Calculated properties

Compound & Symmetry & Case & Method & Remark & Result & experimental value \\
\hline
cubic Hf3GeO8 & P-43m & - & r2SCAN-L & - & V/N 10.6 Å3/atom & - \\
tetragonal ZnTiZr2 & P4/mmm & - & PBEsol & - & bulk modulus K 108 GPa & - \\
tetragonal AlGa2ZnCa & I-4m2 & +3% biaxial strain in the (001) plane & HISS & - & D(E) averaged from about 0.2 eV below to about 0.2 eV above E_F 0.189 states/eV per atom; average in-plane stress (tensile positive) 3.972 GPa & - \\
trigonal Cd2ZnSe3 & P3m1 & -2% uniaxial strain along [0001] & Stillinger-Weber (force field) & without LO-TO splitting & highest optical phonon frequency at Γ 318 cm-1 & - \\
GaAl2P3 & I-4m2 & +2% biaxial strain in the (001) plane, other dimensions held & HSE06 & - & calculated band-gap energy 2.25 eV & - \\
trigonal Ti5NbC6 & P-3m1 & - & r2SCAN+SOC & - & V/N 10.3 Å3/atom & - \\
MgHg2Te3 & I-4m2 & - & PBEsol & - & bulk modulus K 40 GPa & - \\
orthorhombic Cs2SiAsP & Ima2 & - & EV93 & - & average electron effective mass 0.63 mₑ & - \\
tetragonal LiK5O2Po & P4/mmm & - & PET-MAD-S 1.6 (machine-learned potential) & - & V/N 29.0 Å3/atom & - \\
trigonal Hf3C2N & P-3m1 & - & SevenNet-0 (machine-learned potential) & - & G_H 132.2 GPa; Young's modulus (Voigt–Reuss–Hill average) 338.4 GPa; C11 426.4 GPa; C12 165.4 GPa; C13 177.7 GPa; C33 413.5 GPa & - \\
orthorhombic ruthenium diboride & - & +0.5% biaxial strain in the (010) plane & HSE12 & - & D(E) averaged from about 0.2 eV below to about 0.2 eV above E_F 0.106 states/eV per atom & - \\
tetragonal In3N2As & I-4m2 & - & PET-OMAD-S (machine-learned potential) & - & V/N 19.1 Å3/atom & - \\
tetragonal ordered AlP0.25As0.25Sb0.5 & P-4m2 & - & r2SCAN & - & V/N 25.4 Å3/atom & - \\
tetragonal BiIn3Te4 & I4/mmm & - & r2SCAN & doubtful & D(E) averaged from about 0.2 eV below to about 0.2 eV above E_F 0.502 states/eV per atom & - \\
LaCO3F & P-62m & - & SevenNet-0 (machine-learned potential) & - & formation energy per atom -2.77 eV atom⁻¹ & - \\
orthorhombic aluminum sulfide & Imm2 & on the lattice of Al2Se3 & SOGGA & - & calculated direct gap E_g,dir 2.050 eV & unstrained Al2S3 (α, P61): band gap 4.1 eV (300 K) \\
cubic TiBa2GeO6 & Fm-3m & - & PET-OMat-S (machine-learned potential) & - & bulk modulus K 157 GPa & - \\
orthorhombic ordered MgNi2As0.5P1.5 & Amm2 & - & r2SCAN & - & shear sound speed (polycrystalline) 2.310 km s⁻¹; θ_D from the mean sound velocity 325.3 K & - \\
orthorhombic Sn6NiCoRe4 & Immm & - & r2SCAN & - & volumetric mass density 11.30 g/cm³; average nearest-neighbor distance ⟨d_NN⟩ 2.642 Å; length of lattice vector a 5.300 Å; b-axis lattice constant 8.994 Å; c-axis length 9.706 Å; avg. distance from Co to its 10 NNs 2.720 Å & - \\
monoclinic HfCaGeO5 & C2/c & +2% biaxial strain in the (001) plane & r2SCAN & - & calculated direct gap E_g,dir 4.332 eV & - \\
TiW4 & P-1 & - & HSE06 & - & V/N 15.8 Å3/atom & - \\
Na2Al2Po3Te & Fmm2 & - & vdW-DF-C09 & - & formation energy referenced to the I4/mcm phases of NaAlPo2 and NaAlTe2 2.498 meV per atom & - \\
monoclinic Ga3SeS & P2/m & - & PBEsol & - & formation energy per atom -0.35 eV atom⁻¹ & - \\
monoclinic ordered Sn0.25Ge0.75S & Pm & -2.4% biaxial strain in the (001) plane & r2SCAN+rVV10 & - & V/N 21.1 Å3/atom & - \\
orthorhombic InWO4 & Cmmm & - & r2SCAN & without LO-TO splitting & highest optical phonon frequency at Γ 817 cm-1 & - \\
hexagonal Ga2Ag3Dy & P6/mmm & on the lattice of DyCu3Ga2 & LDA+U & doubtful: the cells may be in different spin or electronic states, so their differences needn't come from the stated change & D(E) averaged from about 0.2 eV below to about 0.2 eV above E_F 0.441 states/eV per atom; spin polarization around the Fermi energy 7.30 %; maximum spin magnetic moment on a single atom 5.084 μ_B & - \\
monoclinic ordered LaAlSe0.5S1.5 & Cm & - & r2SCAN & - & formation energy per atom -1.68 eV atom⁻¹ & - \\
trigonal In2Ca2S5 & P-3m1 & +1.6% biaxial strain in the (0001) plane, other dimensions held & r2SCAN+D3(BJ) & without LO-TO splitting & highest optical phonon frequency at Γ 413 cm-1 & - \\
trigonal ordered In0.75Ga0.25As & P3m1 & - & PET-OMat-S (machine-learned potential) & - & mean κ_lat (T = 300 K) 12.49 W m-1 K-1; κ_L perpendicular to c at room temperature 12.98 W m-1 K-1; lattice contribution to the c-axis thermal conductivity at room temperature 11.51 W m-1 K-1; mean phonon thermal conductivity κ_ph at room temperature, excluding phonon-isotope scattering 12.53 W m-1 K-1 & In0.75Ga0.25As (alloy, F-43m): thermal conductivity 0.08 W/(cm K) (polycrystal, 300 K) \\
orthorhombic Zn2CuPd & Pmmn & - & vdW-DF2 & - & V/N 15.3 Å3/atom & - \\
L21 InAu2Y & - & - & PBEsol & - & D(E) averaged from about 0.2 eV below to about 0.2 eV above E_F 0.407 states/eV per atom; average Fermi velocity 8.392 10⁵ m/s & - \\
Rb6H4IBr & C2/m & - & HSE06 & without LO-TO splitting & highest optical phonon frequency at Γ 659 cm-1 & - \\